Calculated properties

ωB97X-D3(BJ) run on the gas-phase protolysis MgCp2 + HCl → MgCpCl + CpH finished: Mg-C distance (reacting bond in the first reactant) = 2.32 Å, Mg-C Mayer bond order (reacting bond in the first reactant) = 1.33, Hirshfeld charge on the Mg in the first reactant = 0.49 e, H-Cl distance (reacting bond in the second reactant) = 1.28 Å, H-Cl Mayer bond order (reacting bond in the second reactant) = 0.99